Within r2SCAN, monoclinic KLuGe2O6 in C2/c is found to have a ΔE_hull of 0.0 meV per atom, an energy of cohesion of 5.44 eV atom⁻¹ and a ρ_calc of 5.41 g/cm^3.